Relaxed structures from a DFT study of Zn on Al's site near the interface of amorphous Al2O3 on amorphous InGaZnO4

They can include metastable forms and reference structures, such as a clean host or a free molecule. Learned potentials proposed many of the starting structures, and made any amorphous part.

A periodic cell (Al51Ga20In20O158Zn21, charge -1), relaxed in HSE06:
270
Lattice="11 0 0 0 11 0 0 0 25.6374" pbc="T T T"
O 7.556 9.436 0.184
O 0.261 9.87 0.174
Ga 8.314 3.74 0.288
In 2.569 3.925 0.477
O 5.687 7.159 0.635
Zn 6.916 0.205 0.662
Zn 3.537 0.557 0.694
In 9.392 9.031 0.994
Ga 5.659 5.27 1.065
O 8.957 5.326 1.055
In 3.559 7.494 1.055
O 1.372 7.681 1.103
O 5.776 3.202 1.163
In 10.944 6.097 1.177
O 3.809 5.378 1.262
O 9.106 2.677 1.58
Zn 0.01 2.841 1.59
O 3.33 9.784 1.552
O 0.377 0.906 1.658
O 2.991 2.211 1.669
Zn 1.451 9.635 1.778
O 0.92 4.424 2.203
O 5.764 0.277 2.302
O 8.762 10.525 2.39
O 9.635 7.516 2.496
Ga 5.799 2.102 2.574
O 6.338 5.527 2.852
Zn 8.411 5.788 2.918
Ga 10.334 0.233 2.99
O 4.251 7.671 3.06
O 0.394 9.695 3.44
In 4.227 9.86 3.449
Ga 2.781 2.042 3.478
Zn 8.904 2.833 3.514
O 7.211 2.013 3.724
O 1.038 6.684 3.677
O 4.568 2.634 3.886
Ga 10.737 7.96 3.916
Zn 4.962 4.649 4.004
Ga 1.322 4.842 3.99
O 2.852 0.334 4.063
In 7.323 10.9 4.053
O 9.315 4.568 4.195
In 5.985 7.299 4.249
Zn 2.848 7.097 4.267
O 10.135 1.392 4.365
O 5.998 9.353 4.355
O 1.599 2.997 4.5
O 3.182 5.167 4.593
O 7.849 6.838 4.981
Zn 1.573 10.203 5.005
O 2.929 8.835 5.09
O 8.662 10.071 5.446
O 6.123 4.14 5.53
Ga 5.542 2.381 5.562
O 10.598 8.171 5.703
O 6.437 0.849 5.849
Zn 0.051 3.136 5.898
In 8.248 4.885 5.924
O 0.841 5.002 5.907
O 5.03 6.865 6.106
In 9.684 0.619 6.311
In 2.709 4.098 6.473
In 8.598 8.208 6.483
O 3.964 2.327 6.619
O 9.305 2.724 6.596
Zn 0.25 6.631 6.737
O 0.816 10.834 6.708
In 3.869 8.356 6.894
Zn 2.483 1.074 7.243
O 9.372 6.34 7.315
O 4.171 10.422 7.267
O 1.288 2.72 7.425
Zn 5.636 5.462 7.375
O 1.728 7.777 7.577
In 6.377 10.838 7.613
O 7.371 4.521 7.776
O 7.088 8.852 7.803
Ga 0.823 9.387 7.906
O 8.483 0.488 8.05
O 4.031 4.521 8.012
In 8.089 2.613 8.393
O 6.088 1.908 8.569
Ga 4.414 2.75 8.577
O 10.158 9.119 8.661
Zn 8.543 5.577 8.962
O 4.204 8.367 9.004
O 3.331 1.207 9.126
Ga 3.909 10.272 9.131
O 5.941 6.182 9.283
O 1.999 9.823 9.325
In 0.345 3.138 9.372
O 9.395 3.824 9.492
Zn 2.309 7.648 9.549
O 0.026 1.106 9.616
In 6.31 8.196 9.642
O 5.717 10.424 9.752
In 9.399 10.925 9.877
O 2.046 4.01 10.012
Ga 10.044 7.931 10.147
Zn 1.712 0.486 10.249
O 8.386 7.081 10.229
O 0.559 6.955 10.311
O 4.678 3.447 10.402
Ga 4.773 5.32 10.385
Zn 6.17 1.272 10.509
O 8.115 1.484 10.526
O 3.285 6.468 10.765
Ga 3.051 3.028 11.291
O 9.787 9.417 11.287
In 1.355 5.381 11.564
O 0.05 3.584 11.709
O 2.259 1.45 11.766
In 9.156 2.773 11.774
O 5.911 8.543 11.926
O 3.383 9.386 11.865
O 5.521 5.972 12.041
Zn 7.65 6.278 11.987
Ga 4.27 7.559 11.979
O 5.234 1.252 12.187
Zn 4.994 10.366 12.388
O 8.233 4.527 12.457
O 2.936 4.288 12.585
O 10.189 1.158 12.859
Ga 1.022 1.306 13.126
Ga 9.811 8.998 13.083
O 8.315 7.808 13.189
O 0.414 5.713 13.372
O 0.562 8.335 13.426
Ga 2.307 9.126 13.359
Zn 4.435 4.977 13.475
O 3.32 7.36 13.508
Ga 5.931 2.035 13.663
O 7.777 2.139 13.66
Zn 10.922 3.964 13.793
Ga 6.699 8.46 13.751
O 5.912 3.833 14.02
O 1.583 10.767 13.952
Al 7.762 4.035 14.091
O 6.229 10.205 14.06
O 1.07 2.578 14.374
Al 0.62 6.932 14.537
O 9.502 9.975 14.586
In 9.323 1.148 14.826
O 9.341 3.648 14.95
O 7.501 5.592 15.036
O 3.102 9.203 15.138
O 5.794 7.627 15.221
Al 3.637 7.486 15.33
O 5.325 1.462 15.357
O 4.179 5.712 15.383
O 1.957 6.683 15.62
O 10.214 7.21 15.555
Al 1.965 10.434 15.699
Al 6.189 10.943 15.663
O 3.098 3.41 15.877
Al 5.878 5.711 15.851
Al 9.869 8.958 15.993
Al 1.412 2.53 16.119
Al 2.48 5.039 16.131
Al 8.666 6.478 16.075
O 7.823 0.333 16.211
O 2.268 1.004 16.333
Al 4.622 2.763 16.427
O 8.246 8.247 16.386
O 0.473 9.651 16.396
O 10.573 1.845 16.522
O 0.713 4.251 16.452
Al 9.861 3.549 16.711
O 5.787 4.101 16.774
O 5.551 9.754 16.793
Al 6.562 8.237 16.929
O 8.929 5.12 17.214
O 8.082 2.765 17.309
O 3.943 7.667 17.281
O 6.677 6.415 17.366
Al 7.308 4.276 17.642
O 2.734 10.152 17.698
Al 7.913 1.112 17.798
Al 4.204 9.307 17.839
O 4.332 1.918 17.933
O 2.6 5.24 17.887
O 1.565 2.532 18.134
Al 0.982 9.563 18.111
Al 2.652 1.046 18.163
Al 2.767 6.886 18.373
Al 1.122 4.314 18.474
O 10.295 3.473 18.554
O 1.392 7.929 18.575
O 10.214 9.065 18.615
O 6.498 0.497 18.662
Al 10.903 1.766 18.668
O 6.756 8.495 18.717
O 9.338 0.768 18.768
O 0.876 0.174 18.868
O 0.1 5.742 18.855
Al 7.21 6.774 19.148
Al 9.467 5.027 19.223
O 7.453 4.734 19.34
Al 10.698 7.413 19.283
O 8.941 6.812 19.355
Al 5.134 1.483 19.476
O 4.561 9.328 19.63
Al 9.491 10.272 19.678
Al 6.391 9.95 19.803
O 3.373 0.856 19.884
O 3.48 6.747 19.976
O 1.84 4.268 20.302
O 5.958 6.381 20.355
O 0.439 1.877 20.488
O 5.989 2.784 20.455
O 8 10.154 20.525
Al 0.961 0.17 20.748
Al 6.152 4.609 20.78
Al 4.858 7.754 20.754
O 5.586 0.334 20.892
O 2.064 9.738 20.856
Al 3.757 10.44 20.949
O 9.772 4.686 20.95
Al 2.94 5.451 21.033
O 0.122 7.433 21.004
O 10.437 10.341 21.114
Al 1.305 3.016 21.428
O 6.206 8.77 21.465
O 4.369 4.549 21.618
Al 6.593 1.647 21.815
Al 0.078 5.744 21.807
Al 1.668 8.144 21.769
O 3.624 8.258 22.006
Al 7.592 9.605 22.147
O 8.252 2.324 22.244
O 1.851 6.267 22.159
O 7.18 4.833 22.3
Al 8.863 4.179 22.384
O 2.683 2.433 22.464
O 1 0.41 22.567
O 0.472 3.979 22.626
O 3.868 10.927 22.751
Al 4.133 3.341 22.893
Al 10.604 10.199 22.888
O 6.993 0.089 23.023
O 9.05 9.043 22.999
O 5.601 2.379 23.12
O 9.794 5.905 23.083
Al 2.47 0.844 23.3
O 0.753 8.803 23.264
O 5.031 6.434 23.588
Al 4.139 7.894 23.626
Al 6.569 5.726 23.707
Al 9.275 7.422 23.749
Al 5.344 10.818 23.733
Al 8.679 1.696 23.86
O 9.972 0.505 24.169
O 9.311 3.519 24.179
O 7.576 7.126 24.18
O 5.349 9.109 24.238
Al 0.096 3.913 24.307
O 4.039 3.45 24.659
O 2.82 8.011 24.752
O 2.157 0.527 24.961
Al 5.702 2.629 25.014
Al 1.031 8.343 24.993
O 6.677 4.577 25.096
O 5.183 0.798 25.216
O 7.492 1.945 25.176
O 0.977 5.103 25.233
O 10.257 7.616 25.212
Al 6.539 8.182 25.172
O 0.577 2.542 25.292
Al 0.433 0.712 25.446

A periodic cell (Al103Ga40In40O316Zn41, charge +1), relaxed in HSE06:
540
Lattice="11 11 0 -11 11 0 0 0 25.6374" pbc="T T T"
O -3.423 9.466 0.219
O 7.57 9.454 0.22
O 0.256 9.904 0.227
O 0.265 20.9 0.223
Ga -2.694 3.752 0.289
Ga -2.7 14.744 0.3
In 2.587 3.945 0.472
In 2.585 14.956 0.483
O -5.3 7.2 0.643
O 5.689 7.185 0.63
Zn 6.914 11.222 0.647
Zn -4.089 11.227 0.656
Zn -7.451 11.545 0.666
Zn 3.526 11.548 0.66
In -1.597 9.073 1.044
In -1.596 20.066 1.036
Ga -5.31 5.314 1.057
O -2.013 5.322 1.07
In -0.046 6.131 1.133
In -7.42 7.519 1.065
In 3.572 7.514 1.056
O 1.388 7.708 1.111
Ga -5.317 16.304 1.06
O -2.026 16.318 1.078
In -0.052 17.126 1.145
O 1.39 18.702 1.116
O -5.16 14.222 1.169
O 5.828 14.221 1.162
O 3.83 5.392 1.28
O 3.839 16.397 1.287
O -1.914 2.679 1.595
Zn -0.006 2.887 1.597
O -7.663 9.816 1.592
O 3.33 9.815 1.581
O -7.939 13.21 1.634
O 3.049 13.212 1.632
O -1.925 13.677 1.618
Zn -0.014 13.883 1.612
O 0.395 0.957 1.712
O 0.382 11.951 1.721
Zn -9.541 9.638 1.814
Zn 1.453 9.643 1.815
O 0.914 4.473 2.181
O 0.912 15.472 2.185
O -5.185 11.29 2.332
O 5.814 11.279 2.327
O -1.35 7.531 2.514
O -2.205 10.559 2.489
O 8.798 10.567 2.459
O -1.35 18.531 2.516
Ga -5.188 13.111 2.566
Ga 5.796 13.104 2.551
O -4.615 5.573 2.846
Zn -2.556 5.803 2.913
O -4.626 16.569 2.851
Zn -2.564 16.794 2.93
O -6.711 7.708 3.073
O 4.29 7.706 3.062
Ga -0.64 11.293 3.08
Ga 10.364 11.289 3.055
Ga -8.15 13.018 3.428
Ga 2.836 13.027 3.43
Zn -2.165 2.867 3.489
O 0.401 9.723 3.483
In -6.735 9.885 3.471
In 4.258 9.883 3.459
Zn -2.15 13.857 3.521
O 0.404 20.727 3.482
O 1.061 6.723 3.71
O 1.066 17.721 3.707
O -3.847 13.062 3.833
O 7.154 13.058 3.796
Ga -0.263 7.979 3.943
O -6.399 13.671 3.879
O 4.595 13.669 3.868
Zn 4.989 15.68 3.949
Ga -0.256 18.976 3.939
Ga 1.357 4.884 3.951
Zn -6.002 15.677 3.966
Ga 1.351 15.878 3.963
In -3.627 10.911 4.135
In 7.358 10.908 4.095
O 2.9 11.358 4.132
O -8.096 11.357 4.151
O -1.693 4.544 4.255
Zn 2.878 7.129 4.254
In -4.988 7.336 4.272
In 6.003 7.333 4.279
O -1.704 15.548 4.269
Zn 2.882 18.121 4.268
O 1.663 3.017 4.37
O -4.984 9.394 4.422
O 6.005 9.392 4.424
O 1.641 14.014 4.371
O -0.882 1.455 4.458
O -0.889 12.456 4.483
O 3.214 5.193 4.55
O 3.213 16.186 4.556
O -3.111 6.921 4.996
Zn -9.404 10.175 5.031
Zn 1.596 10.188 5.023
O -3.121 17.896 4.998
O -8.038 8.833 5.133
O 2.962 8.841 5.114
O -2.268 10.086 5.519
O 8.725 10.054 5.456
Ga -5.293 13.411 5.5
Ga 5.703 13.416 5.484
O -4.848 15.219 5.541
O 6.164 15.222 5.502
Zn 0.106 2.977 5.603
O -0.385 8.128 5.737
Zn 0.123 13.978 5.676
O -0.378 19.127 5.734
O 0.853 4.915 5.879
In -2.775 5.026 5.925
O 6.6 11.904 5.929
O 0.861 15.929 5.887
O -4.431 11.886 5.957
In -2.764 16.006 5.958
O 5.045 6.844 6.122
O -5.942 6.859 6.117
In 2.798 4.043 6.338
In 9.752 11.517 6.422
In 2.79 15.048 6.364
In -1.24 11.561 6.488
In -2.359 19.221 6.536
In -2.358 8.24 6.566
O -6.861 13.338 6.586
O 4.143 13.336 6.574
Zn 0.276 6.558 6.697
O -10.189 10.755 6.729
O 0.815 10.758 6.717
Zn 0.284 17.564 6.714
In -7.127 8.312 6.932
In 3.868 8.317 6.913
O -1.275 2.584 6.984
O -1.275 13.62 7.036
Zn -8.24 11.941 7.09
Zn 2.74 11.961 7.091
O 1.506 2.557 7.187
O 1.493 13.555 7.189
O -1.619 6.315 7.349
O -6.848 10.408 7.3
O 4.17 10.411 7.271
Zn -5.375 5.413 7.362
Zn -5.389 16.393 7.378
O -1.608 17.321 7.359
O 1.732 7.723 7.594
In 6.374 10.819 7.636
O 1.729 18.724 7.629
In -4.623 10.83 7.684
O -3.579 4.433 7.754
O -3.926 8.828 7.84
O 7.074 8.823 7.793
O -3.573 15.452 7.795
Ga 0.818 9.334 7.912
Ga 0.835 20.342 7.946
O 3.942 4.501 8.021
O 3.994 15.511 7.992
O 8.451 11.429 8.107
O -2.566 11.446 8.161
In -2.912 13.578 8.524
In 8.043 13.55 8.463
Ga 4.418 13.736 8.549
Ga -6.608 13.725 8.567
In 0.136 2.952 8.661
O -0.851 9.081 8.676
O -4.929 12.936 8.699
O 6.072 12.879 8.651
O -0.851 20.092 8.68
In 0.249 14.041 8.815
Zn -2.491 5.548 8.979
O -6.799 8.343 9.027
O 4.211 8.357 9.014
Zn -2.421 16.529 9.008
O -7.682 12.193 9.108
O 3.345 12.19 9.096
Ga -7.121 10.237 9.191
Ga 3.912 10.265 9.161
O -5.036 6.126 9.26
O 5.912 6.131 9.268
O 2.003 9.813 9.322
O -9.021 9.819 9.375
O -0.03 12.115 9.549
O -0.048 1.143 9.644
O -1.586 3.789 9.559
Zn 2.3 7.689 9.552
In 6.313 8.16 9.628
O -1.553 14.81 9.641
Zn 2.278 18.588 9.584
In -4.699 8.154 9.668
O -5.309 10.405 9.782
O 5.728 10.389 9.767
In 9.36 10.912 9.94
In -1.619 10.934 9.987
O 1.676 14.912 10.023
Zn 1.68 11.548 10.125
Ga -0.976 7.932 10.183
Zn -9.315 11.582 10.171
O -2.651 18.079 10.227
Ga -0.986 18.927 10.17
O 1.383 3.676 10.269
O -2.606 7.032 10.259
Ga 4.732 5.318 10.382
O -6.599 14.488 10.391
O 4.537 14.458 10.362
Ga 4.757 16.309 10.372
O 0.511 17.938 10.416
O 0.596 7.071 10.452
Zn -4.84 12.224 10.572
Zn 6.184 12.239 10.564
O -2.899 12.507 10.6
O 8.131 12.524 10.563
O 3.243 6.465 10.755
O 3.279 17.44 10.766
Ga 2.892 14.04 11.187
O -1.263 9.397 11.335
O -1.225 20.409 11.322
Ga 2.905 3.037 11.391
O 0.449 3.935 11.368
In -1.62 2.903 11.588
In 1.192 16.318 11.619
O 2.192 12.434 11.71
O -8.758 12.411 11.795
In -1.796 13.834 11.758
In 1.468 5.796 11.893
O -5.096 8.514 11.94
O 3.392 9.348 11.882
O -7.612 9.368 11.886
O -5.469 5.937 12.021
O 5.469 5.959 12.03
Zn -3.342 6.231 12.023
Ga -6.743 7.533 11.985
Ga 4.272 7.558 11.997
O 5.918 8.512 11.955
Zn -3.393 17.291 11.983
O -5.748 12.245 12.249
O 5.209 12.227 12.201
O -0.042 14.678 12.274
Zn 4.992 10.348 12.427
Zn -6.018 10.351 12.442
O -2.865 15.527 12.402
O -2.614 4.492 12.464
O 2.861 15.279 12.513
O 2.873 4.366 12.603
O -0.772 1.385 12.79
O -0.853 12.071 12.805
Ga -1.221 8.965 13.135
Ga 0.967 12.277 13.063
Ga -1.181 19.951 13.112
Ga 1.038 1.256 13.173
O -2.698 7.766 13.219
O -2.679 18.784 13.214
Ga 2.259 9.115 13.337
O 3.194 7.268 13.45
O 0.532 8.277 13.448
Ga -8.699 9.085 13.368
Zn 4.37 15.939 13.426
O 0.557 19.264 13.44
Zn 4.448 4.941 13.481
O 0.25 5.705 13.53
O 3.312 18.328 13.52
Ga -5.024 13.027 13.713
Ga 5.894 13.038 13.666
O 7.723 13.114 13.702
O 0.592 16.61 13.653
Ga -4.311 8.433 13.766
Ga 6.711 8.456 13.776
O -3.179 13.18 13.772
O 1.558 10.758 13.925
O -9.471 10.71 13.974
O -5.084 14.832 14.028
O 5.904 14.856 13.968
Al -3.222 3.976 14.066
O -4.759 10.184 14.08
O 6.241 10.197 14.072
Al 0.078 14.99 14.065
Al -3.215 15.065 14.069
Zn 0.017 4.054 14.313
O 1.038 13.536 14.346
O 1.133 2.557 14.379
O 9.531 10.027 14.555
Al 0.545 6.963 14.677
O -1.501 9.923 14.651
Al 0.654 17.968 14.673
In -1.675 12.053 14.806
In 9.279 12.19 14.801
O -1.539 14.807 14.85
O -1.712 3.546 15.027
O -3.481 5.555 15.015
O -3.504 16.594 15.036
O -7.876 9.2 15.126
O 3.096 9.178 15.08
O -5.248 7.587 15.211
O 5.754 7.611 15.202
Al -7.322 7.481 15.338
Al 3.613 7.468 15.315
O 4.163 5.703 15.373
O -5.654 12.452 15.39
O 5.3 12.452 15.36
O 4.158 16.674 15.36
O 1.949 6.678 15.65
O -0.798 18.258 15.606
O -0.823 7.217 15.717
Al -9.021 10.409 15.725
Al 1.969 10.422 15.667
Al -4.809 10.919 15.689
Al 6.191 10.948 15.669
O 2 17.755 15.745
Al -5.127 5.64 15.79
Al -5.131 16.708 15.844
O 3.112 3.404 15.894
O 3.089 14.394 15.858
Al -1.158 20.016 16.002
Al 2.493 5.029 16.15
Al -2.411 6.477 16.145
Al -1.178 8.968 16.143
Al 1.426 13.516 16.096
O 0.685 15.262 16.113
Al 2.474 16.037 16.104
Al -2.357 17.51 16.082
Al 1.432 2.509 16.152
O -3.17 11.307 16.225
O 7.825 11.332 16.228
O 0.707 4.248 16.348
O 8.205 8.295 16.332
O -8.712 11.988 16.339
O 2.263 11.989 16.318
O -2.838 8.256 16.383
O 0.493 9.641 16.372
Al 4.602 13.739 16.432
Al -6.366 13.757 16.446
O 0.466 20.655 16.403
O -0.419 1.832 16.548
O -0.449 12.867 16.46
Al -1.148 14.573 16.666
Al -1.225 3.477 16.795
O -5.476 9.74 16.799
O 5.534 9.752 16.782
O -5.217 15.112 16.785
O 5.779 15.065 16.755
Al -4.513 8.197 16.933
Al 6.541 8.247 16.924
O -2.088 5.085 17.24
O -2.9 13.786 17.243
O -2.057 16.134 17.195
O -4.303 6.364 17.333
O -7.008 7.642 17.306
O 3.931 7.662 17.278
O -4.298 17.425 17.344
O 8.064 13.753 17.387
Al -3.682 15.292 17.627
Al -3.728 4.275 17.667
O -8.274 10.129 17.688
O 2.745 10.147 17.681
Al 4.209 9.299 17.849
Al -3.091 12.135 17.781
Al 7.902 12.086 17.828
O 2.572 5.235 17.901
Al -6.805 9.293 17.863
O -6.671 12.921 17.948
O 4.311 12.914 17.945
O 2.538 16.201 17.873
O 1.571 2.547 18.121
Al 1.003 9.571 18.079
O 1.55 13.567 18.07
Al 0.976 20.559 18.117
Al -8.344 12.039 18.175
Al 2.645 12.039 18.153
Al 2.753 17.862 18.347
Al 2.753 6.888 18.379
O -0.822 9.08 18.508
O -0.67 14.502 18.5
O -0.685 3.471 18.576
Al 1.131 4.306 18.554
O 1.376 7.94 18.572
Al -0.103 12.779 18.64
Al 1.16 15.296 18.638
O 1.392 18.924 18.575
O -0.785 20.07 18.622
Al -0.09 1.751 18.672
O -4.3 8.459 18.717
O 6.749 8.498 18.709
O -4.498 11.511 18.653
O 6.475 11.485 18.673
O -1.661 11.795 18.748
O 0.879 11.19 18.825
O 9.341 11.76 18.78
O 0.099 5.741 18.86
O -10.106 11.178 18.867
O 0.124 16.733 18.897
Al -3.785 17.784 19.142
Al -1.543 5.037 19.222
Al -3.805 6.759 19.157
Al -1.533 16.039 19.218
O -2.067 6.827 19.318
Al -0.311 7.42 19.26
O -3.529 15.736 19.325
O -2.05 17.82 19.326
Al -0.291 18.419 19.29
O -3.564 4.748 19.358
Al -5.861 12.489 19.484
Al 5.117 12.48 19.492
O -6.454 9.338 19.644
O 4.556 9.325 19.634
Al -1.513 10.28 19.637
Al 9.488 10.267 19.694
Al -4.618 9.945 19.797
Al 6.381 9.946 19.815
O -7.629 11.86 19.893
O 3.344 11.854 19.891
O 3.472 6.749 19.978
O 3.469 17.728 19.959
O 1.846 4.263 20.324
O 5.959 6.381 20.338
O 1.878 15.236 20.348
O -5.053 6.381 20.372
O 0.456 12.902 20.441
O 0.453 1.883 20.482
O -2.996 10.132 20.49
O 7.993 10.155 20.53
O -5.001 13.795 20.455
O 5.98 13.785 20.464
Al -6.152 7.757 20.75
Al 0.974 11.187 20.711
Al 4.856 7.751 20.759
O 2.055 9.742 20.841
Al -10.034 11.175 20.754
Al -4.844 15.616 20.781
Al 6.144 15.613 20.805
O -8.935 9.743 20.869
O -5.405 11.342 20.89
O 5.567 11.333 20.904
O -1.23 15.699 20.946
O -1.243 4.717 20.952
O 0.105 7.46 20.988
Al -7.245 10.449 20.958
Al 3.749 10.432 20.959
O 0.112 18.453 21.016
Al 2.939 5.46 21.05
O -0.553 10.351 21.067
Al 2.952 16.464 21.065
O -0.561 21.352 21.123
Al 1.301 3.011 21.452
O -4.8 8.781 21.46
O 6.208 8.766 21.464
Al 1.297 13.991 21.472
O 4.371 4.559 21.625
O 4.376 15.559 21.647
Al 0.061 5.771 21.806
Al 1.656 8.162 21.763
Al 6.597 12.65 21.822
Al -4.393 12.659 21.814
Al 0.063 16.763 21.817
Al 1.662 19.155 21.783
O -7.383 8.243 22.011
O 3.62 8.279 22.003
Al -3.404 9.612 22.128
O 1.831 6.287 22.152
Al 7.59 9.607 22.155
O -2.735 13.342 22.246
O 1.833 17.268 22.164
O -3.818 4.844 22.315
O 8.256 13.338 22.25
O -3.816 15.849 22.299
Al -2.134 4.191 22.392
Al -2.131 15.192 22.392
O 0.99 11.457 22.523
O -8.316 13.447 22.488
O 2.684 13.444 22.5
O 0.448 3.982 22.624
O -10.002 11.434 22.567
O 0.439 14.967 22.634
O -7.13 10.935 22.756
O 3.854 10.928 22.762
Al -0.397 10.23 22.858
Al -6.858 14.349 22.899
Al 4.139 14.347 22.914
Al -0.395 21.22 22.898
O -1.939 9.069 22.98
O 9.053 9.062 23.011
O -3.989 11.104 23.007
O 6.995 11.099 23.019
O -1.202 5.933 23.094
O -5.392 13.379 23.122
O 5.6 13.373 23.131
O -1.21 16.921 23.093
O 0.758 8.847 23.265
Al 2.453 11.843 23.299
Al -8.531 11.85 23.307
O 0.757 19.826 23.282
O -5.961 6.457 23.612
O 5.035 6.462 23.574
Al -6.846 7.922 23.636
Al 4.146 7.926 23.626
Al -4.418 5.761 23.712
Al -5.639 10.844 23.72
Al 5.344 10.842 23.726
Al -4.427 16.754 23.701
Al -1.713 7.457 23.753
Al -1.717 18.444 23.763
Al -2.308 12.711 23.861
Al 8.692 12.712 23.864
O -1.686 3.535 24.193
O -3.411 7.163 24.186
O -5.629 9.139 24.238
O 5.366 9.134 24.239
O -1.013 11.522 24.169
O 9.982 11.522 24.19
O -1.693 14.535 24.199
O -3.417 18.15 24.188
Al 0.101 3.926 24.312
Al 0.093 14.92 24.323
O -6.938 14.469 24.667
O 4.059 14.471 24.677
O 2.83 8.054 24.758
O 2.838 19.056 24.769
Al 1.04 8.394 25.001
O -8.853 11.532 24.967
O 2.125 11.525 24.956
Al -5.284 13.646 25.014
Al 5.708 13.636 25.019
Al 1.046 19.381 25.011
O -4.302 4.618 25.106
O -4.317 15.606 25.093
O 1.003 5.12 25.214
O -0.732 7.659 25.222
Al -4.441 8.219 25.181
Al 6.554 8.211 25.179
O -5.801 11.81 25.218
O 5.188 11.806 25.224
O -3.498 12.956 25.176
O 7.497 12.957 25.174
O 0.997 16.117 25.219
O -0.734 18.646 25.231
O 0.576 2.564 25.317
O 0.559 13.559 25.33
Al 0.435 0.736 25.481
Al 0.419 11.735 25.486
